First-principles data

HSE06 on r2SCAN geometries gives the (0001) intrinsic stacking fault with ...ABABCBCB... stacking in InP (space group P63mc, No. 186) a fault-induced potential step ΔV (electron potential energy), crossing towards the cation face of -0.019 eV.
HSE06 on r2SCAN geometries gives the twin lamella three spacings thick on (111) in ZnTe (space group F-43m) (both faces together) a fault-induced potential step ΔV (electron potential energy), crossing towards the cation face of -0.013 eV.
LDA on r2SCAN geometries gives the CTB on (111) in AsB (space group F-43m, No. 216) (rotation-type twin, normal tensile strain ε_⊥ = 3%, enthalpy at the fixed stress of that strain) a fault-induced potential step ΔV (electron potential energy), crossing towards the cation face of -0.015 eV.
LDA on r2SCAN geometries predicts that the ISF lying in the (111) plane of AsGa (space group F-43m, No. 216) (normal strain of −3% across the plane (negative = compressive), σ_⊥ held at the resulting value and its work included) has a fault-induced potential step ΔV (electron potential energy), crossing towards the cation face of -0.008 eV.
LDA on r2SCAN geometries gives the coherent twin boundary on (111) in CdTe (space group F-43m) (a rotation twin, under 3% tensile strain along the plane's normal, counting the work against that constant stress) a fault-induced potential step ΔV (electron potential energy), crossing towards the cation face of 0.000 eV.
LDA on r2SCAN geometries predicts that the coherent twin boundary on (111) in InAs (space group F-43m) (a rotation twin, under 3% tensile strain along the plane's normal, counting the work against that constant stress) has a fault-induced potential step ΔV (electron potential energy), crossing towards the cation face of 0.004 eV.
PBEsol on r2SCAN geometries gives the I_2 stacking fault on (0001) in CdS (space group P63mc, No. 186) (ε_⊥ = +3% (tension positive), energies as enthalpies at the resulting constant normal stress) a fault-induced potential step ΔV (electron potential energy), crossing towards the cation face of -0.049 eV.
LDA on r2SCAN geometries predicts that the single Shockley stacking fault (1SSF) (2,4) on the (0001) plane of CSi (space group P63mc, No. 186) (polytype 6H (Ramsdell), Zhdanov stacking sequence running towards the Si face) has a fault-induced potential step ΔV (electron potential energy), crossing towards the cation face of 0.000 eV.
HSE06 on r2SCAN geometries gives the CTB on (111) in InSb (space group F-43m, No. 216) (rotation twin, +2% biaxial in-plane strain (tension positive)) (remark: the cell has little or no gap) a fault-induced potential step ΔV (electron potential energy), crossing towards the cation face of 0.007 eV.
HSE06 on r2SCAN geometries gives the intrinsic stacking fault on (111) in ZnS (space group F-43m) a fault-induced potential step ΔV (electron potential energy), crossing towards the cation face of 0.029 eV.
HSE06 on r2SCAN geometries predicts that the CTB on (111) in GaSb (space group F-43m, No. 216) (rotation twin, +2% biaxial in-plane strain (tension positive)) has a fault-induced potential step ΔV (electron potential energy), crossing towards the cation face of -0.003 eV.
PBEsol on r2SCAN geometries gives the 3-layer microtwin on (111) in BP (space group F-43m, No. 216) (both interfaces combined) a fault-induced potential step ΔV (electron potential energy), crossing towards the cation face of -0.096 eV.
LDA on r2SCAN geometries gives the ISF lying in the (111) plane of AlSb (space group F-43m, No. 216) a fault-induced potential step ΔV (electron potential energy), crossing towards the cation face of 0.007 eV.
HSE06 on r2SCAN geometries gives the ISF lying in the (111) plane of AlP (space group F-43m, No. 216) a fault-induced potential step ΔV (electron potential energy), crossing towards the cation face of 0.072 eV.
HSE06 on r2SCAN geometries gives the I_2 stacking fault on (0001) in AlN (space group P63mc, No. 186) (2% in-plane biaxial tension (strain)) a fault-induced potential step ΔV (electron potential energy), crossing towards the cation face of -0.722 eV.
PBEsol on r2SCAN geometries predicts that the CTB on (111) in BN (space group F-43m, No. 216) (rotational twin, out-of-plane strain of −3%, with the work done against the resulting stress, held constant, included) has a fault-induced potential step ΔV (electron potential energy), crossing towards the cation face of 0.043 eV.
HSE06 on r2SCAN geometries predicts that the I_2 stacking fault on (0001) in BeO (space group P63mc, No. 186) (2% in-plane biaxial compression) has a fault-induced potential step ΔV (electron potential energy), crossing towards the cation face of -0.208 eV.
LDA on r2SCAN geometries gives the (0001) intrinsic stacking fault with ...ABABCBCB... stacking in GaN (space group P63mc, No. 186) (normal strain of −3% across the plane (negative = compressive), σ_⊥ held at the resulting value and its work included) a fault-induced potential step ΔV (electron potential energy), crossing towards the cation face of -0.125 eV.
PBEsol on r2SCAN geometries gives the CTB on (111) in AlAs (space group F-43m, No. 216) (rotation-type twin, normal tensile strain ε_⊥ = 3%, enthalpy at the fixed stress of that strain) a fault-induced potential step ΔV (electron potential energy), crossing towards the cation face of 0.017 eV.
HSE06 on r2SCAN geometries predicts that the (0001) intrinsic stacking fault with ...ABABCBCB... stacking in OZn (space group P63mc, No. 186) has a fault-induced potential step ΔV (electron potential energy), crossing towards the cation face of -0.093 eV.
PBEsol on r2SCAN geometries gives the (0001) lamella of four cubic-stacked layers in InN (space group P63mc, No. 186) (both interfaces combined) a fault-induced potential step ΔV (electron potential energy), crossing towards the cation face of -0.329 eV.
PBEsol on r2SCAN geometries gives the CTB on (111) in GaP (space group F-43m, No. 216) (rotation twin, in-plane biaxial strain of −2%) a fault-induced potential step ΔV (electron potential energy), crossing towards the cation face of -0.012 eV.
LDA on r2SCAN geometries predicts that the ISF lying in the (111) plane of BeSe (space group F-43m, No. 216) has a fault-induced potential step ΔV (electron potential energy), crossing towards the cation face of -0.022 eV.
HSE06 on r2SCAN geometries gives the 3-layer microtwin on (111) in SeZn (space group F-43m, No. 216) (both interfaces combined) a fault-induced potential step ΔV (electron potential energy), crossing towards the cation face of 0.017 eV.
PBEsol on r2SCAN geometries predicts that the 3-layer microtwin on (111) in BeTe (space group F-43m, No. 216) (both interfaces combined) has a fault-induced potential step ΔV (electron potential energy), crossing towards the cation face of -0.046 eV.